## Lu2CCl2 [R-3m], at 1 GPa
B1WC results
calculated Eg (direct): 1.962 eV